DFT results

Q: What does DFT-HSE06 give for the Pt(Si)-C(i) complex in Si (in its lowest form at each charge)?
A: The lowest principal value of the defect elastic dipole, q = -1, Fermi energy at the valence-band maximum (expansion positive) is -10.0 eV, the elastic dipole tensor, middle principal component, q = -1, EF at VBM, positive if the defect expands the lattice is -6.6 eV and the largest eigenvalue of the defect force-dipole tensor at charge -1, with the Fermi level at the valence band edge (positive when the defect expands the lattice) is 17.2 eV.

Q: What does DD-r2SCAN give for the Sr(Hf)-Cu(i) complex in m-HfO2 (in its lowest form at each charge) (remark: not checked against measurements)?
A: The lowest principal value of the defect elastic dipole, q = -1, Fermi energy at the valence-band maximum (expansion positive) is 15.1 eV, the elastic dipole tensor, middle principal component, q = -1, EF at VBM, positive if the defect expands the lattice is 22.8 eV and the largest eigenvalue of the defect force-dipole tensor at charge -1, with the Fermi level at the valence band edge (positive when the defect expands the lattice) is 34.1 eV.

Task: estimate the DD-r2SCAN result for the Sc(Si)-F(i) complex in 4H-SiC (in its lowest form at each charge) (remark: not checked against measurements).
Answer: lowest principal value of the defect elastic dipole, q = +1, Fermi energy at the valence-band maximum (expansion positive) 24.5 eV, elastic dipole tensor, middle principal component, q = +1, EF at VBM, positive if the defect expands the lattice 25.4 eV and largest eigenvalue of the defect force-dipole tensor at charge +1, with the Fermi level at the valence band edge (positive when the defect expands the lattice) 32.0 eV

Task: estimate the DFT-HSE06 result for the Zr(Si)-Na(i) complex in alpha-quartz SiO2 in P3221, #154 (in its lowest form at each charge) (remark: not checked against measurements).
Answer: lowest principal value of the defect elastic dipole, q = +1, Fermi energy at the valence-band maximum (expansion positive) 1.9 eV, elastic dipole tensor, middle principal component, q = +1, EF at VBM, positive if the defect expands the lattice 4.1 eV and largest eigenvalue of the defect force-dipole tensor at charge +1, with the Fermi level at the valence band edge (positive when the defect expands the lattice) 14.4 eV

Task: estimate the DFT-HSE06 result for the Sr(Hf)-W(Hf) complex in HfZrO4 in Pc, #7 (an ordered alloy, in its lowest form at each charge) (remark: the supercell may bias an open shell's anisotropy; not checked against measurements).
Answer: lowest principal value of the defect elastic dipole, q = -2, Fermi energy at the valence-band maximum (expansion positive) 10.6 eV, elastic dipole tensor, middle principal component, q = -2, EF at VBM, positive if the defect expands the lattice 17.5 eV and largest eigenvalue of the defect force-dipole tensor at charge -2, with the Fermi level at the valence band edge (positive when the defect expands the lattice) 23.1 eV

Task: estimate the DFT-r2SCAN result for an As(i) center in rhombohedral LaAlO3 (in the lowest form on its migration path) (remark: rough, as the host's stress is far from linear; depends on the cell's size; a rival form or path lies close; not checked against measurements).
Answer: lowest principal value of the defect elastic dipole, q = -1, Fermi energy at the valence-band maximum (expansion positive) 34.5 eV, elastic dipole tensor, middle principal component, q = -1, EF at VBM, positive if the defect expands the lattice 39.5 eV and largest eigenvalue of the defect force-dipole tensor at charge -1, with the Fermi level at the valence band edge (positive when the defect expands the lattice) 53.9 eV

Q: What does HSEsol give for the Al(Si)-Ti(Hf) complex in HfSiO4 in I41/amd, #141 (in its lowest form at each charge) (remark: the supercell may bias an open shell's anisotropy; not checked against measurements)?
A: The lowest principal value of the defect elastic dipole, q = +1, Fermi energy at the valence-band maximum (expansion positive) is -6.8 eV, the elastic dipole tensor, middle principal component, q = +1, EF at VBM, positive if the defect expands the lattice is -1.7 eV and the largest eigenvalue of the defect force-dipole tensor at charge +1, with the Fermi level at the valence band edge (positive when the defect expands the lattice) is 4.6 eV.

Q: What does DFT-HSE06 give for S on P's site next to a vacancy of P in zinc-blende GaP in F-43m (in the lowest form on its migration path) (remark: a rival form or path lies close; not checked against measurements)?
A: The lowest principal value of the defect elastic dipole, q = -2, Fermi energy at the valence-band maximum (expansion positive) is -13.0 eV, the elastic dipole tensor, middle principal component, q = -2, EF at VBM, positive if the defect expands the lattice is 1.8 eV and the largest eigenvalue of the defect force-dipole tensor at charge -2, with the Fermi level at the valence band edge (positive when the defect expands the lattice) is 3.7 eV.

Task: estimate the DFT-HSE06 result for As on N's site next to Mn on Ga's site in wurtzite GaN in P63mc (in its lowest form at each charge) (remark: not checked against measurements).
Answer: lowest principal value of the defect elastic dipole, q = -1, Fermi energy at the valence-band maximum (expansion positive) 24.6 eV, elastic dipole tensor, middle principal component, q = -1, EF at VBM, positive if the defect expands the lattice 25.6 eV and largest eigenvalue of the defect force-dipole tensor at charge -1, with the Fermi level at the valence band edge (positive when the defect expands the lattice) 25.6 eV

Task: estimate the DFT-HSE06 result for Si on Al's site next to Ti on Al's site in wurtzite AlN in P63mc (in its lowest form at each charge) (remark: not checked against measurements).
Answer: lowest principal value of the defect elastic dipole, q = -1, Fermi energy at the valence-band maximum (expansion positive) -2.6 eV, elastic dipole tensor, middle principal component, q = -1, EF at VBM, positive if the defect expands the lattice 11.5 eV and largest eigenvalue of the defect force-dipole tensor at charge -1, with the Fermi level at the valence band edge (positive when the defect expands the lattice) 14.4 eV

Q: What does DFT-HSE06 give for a Li(i) center in wurtzite BeO in P63mc, #186 (in the lowest form on its migration path) (remark: not checked against measurements)?
A: The lowest principal value of the defect elastic dipole, q = +1, Fermi energy at the valence-band maximum (expansion positive) is 5.9 eV, the elastic dipole tensor, middle principal component, q = +1, EF at VBM, positive if the defect expands the lattice is 5.9 eV and the largest eigenvalue of the defect force-dipole tensor at charge +1, with the Fermi level at the valence band edge (positive when the defect expands the lattice) is 9.5 eV.

Q: What does DD-r2SCAN give for the Sn(Ga)-Zn(Ga) complex in GaAs (in its lowest form at each charge)?
A: The minimum principal component of the elastic dipole tensor for q = 0 (positive = expansive) is 4.5 eV, the second-largest principal component of the elastic dipole tensor for charge state 0 (positive if the defect expands the lattice) is 4.8 eV and the P1 in the 0 charge state (elastic dipole principal values ordered P1 ≥ P2 ≥ P3, positive for dilatation of the crystal) is 5.0 eV.

Q: What does DFT-r2SCAN give for the Ga(In)-Ga(In) complex in bixbyite In2O3 (in its lowest form at each charge) (remark: the pair may not be bound; not checked against measurements)?
A: The minimum principal component of the elastic dipole tensor for q = 0 (positive = expansive) is -19.0 eV, the second-largest principal component of the elastic dipole tensor for charge state 0 (positive if the defect expands the lattice) is -18.3 eV and the P1 in the 0 charge state (elastic dipole principal values ordered P1 ≥ P2 ≥ P3, positive for dilatation of the crystal) is -15.0 eV.

Q: What does DFT-HSE06 give for Zn on Al's site next to interstitial Cu in alpha-Al2O3 in R-3c (in its lowest form at each charge) (remark: the supercell may bias an open shell's anisotropy; not checked against measurements)?
A: The lowest principal value of the defect elastic dipole, q = +1, Fermi energy at the valence-band maximum (expansion positive) is 14.1 eV, the elastic dipole tensor, middle principal component, q = +1, EF at VBM, positive if the defect expands the lattice is 18.4 eV and the largest eigenvalue of the defect force-dipole tensor at charge +1, with the Fermi level at the valence band edge (positive when the defect expands the lattice) is 39.3 eV.

Task: estimate the DFT-r2SCAN result for the Bi(Ge)-F(i) complex in Ge (in its lowest form at each charge).
Answer: minimum principal component of the elastic dipole tensor for q = 0 (positive = expansive) 10.8 eV, second-largest principal component of the elastic dipole tensor for charge state 0 (positive if the defect expands the lattice) 10.8 eV and P1 in the 0 charge state (elastic dipole principal values ordered P1 ≥ P2 ≥ P3, positive for dilatation of the crystal) 12.0 eV

Q: What does DFT-r2SCAN give for the C(Si)-C(Si) complex in beta-Si3N4 (in its lowest form at each charge) (remark: not checked against measurements)?
A: The lowest principal value of the defect elastic dipole, q = -2, Fermi energy at the valence-band maximum (expansion positive) is -25.7 eV, the elastic dipole tensor, middle principal component, q = -2, EF at VBM, positive if the defect expands the lattice is -8.7 eV and the largest eigenvalue of the defect force-dipole tensor at charge -2, with the Fermi level at the valence band edge (positive when the defect expands the lattice) is 0.8 eV.

Q: What does DFT-PBEsol give for the Cu(Ta)-Va(Ta) complex in cubic TaC (in the lowest form on its migration path) (remark: a rival form or path lies close; not checked against measurements)?
A: The lowest principal value of the force dipole tensor (positive when it dilates the crystal) is -9.2 eV, the second-largest principal component of the elastic dipole tensor (positive if the defect expands the lattice) is -6.6 eV and the maximum eigenvalue of the elastic dipole tensor Pij (positive = expansive) is -6.3 eV.

Task: estimate the DD-r2SCAN result for S on O's site next to a vacancy of O in β-Ga2O3 in C2/m (in its lowest form at each charge) (remark: not checked against measurements).
Answer: lowest principal value of the defect elastic dipole, q = +2, Fermi energy at the valence-band maximum (expansion positive) 12.0 eV, elastic dipole tensor, middle principal component, q = +2, EF at VBM, positive if the defect expands the lattice 19.8 eV and largest eigenvalue of the defect force-dipole tensor at charge +2, with the Fermi level at the valence band edge (positive when the defect expands the lattice) 28.3 eV

Task: estimate the DD-r2SCAN result for Ca on Y's site next to interstitial H in cubic Y2O3 in Ia-3 (in its lowest form at each charge) (remark: the supercell may bias an open shell's anisotropy; not checked against measurements).
Answer: lowest principal value of the defect elastic dipole, q = +1, Fermi energy at the valence-band maximum (expansion positive) 3.9 eV, elastic dipole tensor, middle principal component, q = +1, EF at VBM, positive if the defect expands the lattice 4.5 eV and largest eigenvalue of the defect force-dipole tensor at charge +1, with the Fermi level at the valence band edge (positive when the defect expands the lattice) 9.5 eV

Task: estimate the DD-r2SCAN result for a Te(As) center in CuAu-I ordered InGaAs2 in P-4m2, #115 (an ordered alloy, in its lowest form at each charge) (remark: not checked against measurements).
Answer: lowest principal value of the defect elastic dipole, q = +1, Fermi energy at the valence-band maximum (expansion positive) 4.3 eV, elastic dipole tensor, middle principal component, q = +1, EF at VBM, positive if the defect expands the lattice 6.2 eV and largest eigenvalue of the defect force-dipole tensor at charge +1, with the Fermi level at the valence band edge (positive when the defect expands the lattice) 7.9 eV

Task: estimate the DFT-r2SCAN result for the F(O)-Ti(Zr) complex in m-ZrO2 (in its lowest form at each charge) (remark: the supercell may bias an open shell's anisotropy; not checked against measurements).
Answer: lowest principal value of the defect elastic dipole, q = -1, Fermi energy at the valence-band maximum (expansion positive) -3.0 eV, elastic dipole tensor, middle principal component, q = -1, EF at VBM, positive if the defect expands the lattice -2.6 eV and largest eigenvalue of the defect force-dipole tensor at charge -1, with the Fermi level at the valence band edge (positive when the defect expands the lattice) 3.9 eV

Q: What does DFT-r2SCAN give for the Mg(In)-S(P) complex in InP (in its lowest form at each charge)?
A: The minimum principal component of the elastic dipole tensor for q = 0 (positive = expansive) is -1.4 eV, the second-largest principal component of the elastic dipole tensor for charge state 0 (positive if the defect expands the lattice) is -1.1 eV and the P1 in the 0 charge state (elastic dipole principal values ordered P1 ≥ P2 ≥ P3, positive for dilatation of the crystal) is -1.1 eV.

Q: What does DFT-HSE06 give for the C(N)-Va(N) complex in c-BN (in the lowest form on its migration path) (remark: not checked against measurements)?
A: The minimum principal component of the elastic dipole tensor for q = 0 (positive = expansive) is 0.1 eV, the second-largest principal component of the elastic dipole tensor for charge state 0 (positive if the defect expands the lattice) is 1.3 eV and the P1 in the 0 charge state (elastic dipole principal values ordered P1 ≥ P2 ≥ P3, positive for dilatation of the crystal) is 4.6 eV.

Task: estimate the DFT-r2SCAN result for the C(As)-Va(B) complex in cubic BAs in F-43m, #216 (in its lowest form at each charge) (remark: not checked against measurements).
Answer: lowest principal value of the defect elastic dipole, q = -2, Fermi energy at the valence-band maximum (expansion positive) -20.0 eV, elastic dipole tensor, middle principal component, q = -2, EF at VBM, positive if the defect expands the lattice -9.9 eV and largest eigenvalue of the defect force-dipole tensor at charge -2, with the Fermi level at the valence band edge (positive when the defect expands the lattice) -3.2 eV

Q: What does DFT-HSE06 give for Be on Ca's site next to a vacancy of Ca in CaF2 in Fm-3m (in the lowest form on its migration path) (remark: not checked against measurements)?
A: The lowest principal value of the defect elastic dipole, q = -2, Fermi energy at the valence-band maximum (expansion positive) is 6.9 eV, the elastic dipole tensor, middle principal component, q = -2, EF at VBM, positive if the defect expands the lattice is 8.7 eV and the largest eigenvalue of the defect force-dipole tensor at charge -2, with the Fermi level at the valence band edge (positive when the defect expands the lattice) is 13.0 eV.

Q: What does DFT-HSE06 give for the F(O)-N(O) complex in zircon (ZrSiO4) (in its lowest form at each charge) (remark: the supercell may bias an open shell's anisotropy; not checked against measurements)?
A: The lowest principal value of the defect elastic dipole, q = +1, Fermi energy at the valence-band maximum (expansion positive) is -0.4 eV, the elastic dipole tensor, middle principal component, q = +1, EF at VBM, positive if the defect expands the lattice is 6.3 eV and the largest eigenvalue of the defect force-dipole tensor at charge +1, with the Fermi level at the valence band edge (positive when the defect expands the lattice) is 10.9 eV.

Task: estimate the DFT-r2SCAN result for the Ag(Zn)-Li(Zn) complex in ZnO (in its lowest form at each charge) (remark: the pair may not be bound; not checked against measurements).
Answer: lowest principal value of the defect elastic dipole, q = -2, Fermi energy at the valence-band maximum (expansion positive) 1.9 eV, elastic dipole tensor, middle principal component, q = -2, EF at VBM, positive if the defect expands the lattice 2.1 eV and largest eigenvalue of the defect force-dipole tensor at charge -2, with the Fermi level at the valence band edge (positive when the defect expands the lattice) 2.9 eV

Q: What does DFT-HSE06 give for a Mn(i) center in zinc-blende SiGe (an ordered alloy, in the lowest form on its migration path) (remark: not checked against measurements)?
A: The minimum principal component of the elastic dipole tensor for q = 0 (positive = expansive) is 2.3 eV, the second-largest principal component of the elastic dipole tensor for charge state 0 (positive if the defect expands the lattice) is 2.3 eV and the P1 in the 0 charge state (elastic dipole principal values ordered P1 ≥ P2 ≥ P3, positive for dilatation of the crystal) is 4.7 eV.